DFT results

orthorhombic B1 Ti1 (Pnma, orthorhombic), Pb substituting for Ti, 25% Pb-doped | r2SCAN+SOC | density of states within about 0.4 eV of the Fermi level: 0.332 states/eV per atom
orthorhombic Ca2 Pt3 Rh1 Si4 (C222, orthorhombic), As substituting for Si (site 3 of 3), 1 of 12 replaced | optPBE-vdW (remark: doubtful: it includes the strain energy of another functional's geometry) | substitution energy: 0.5 eV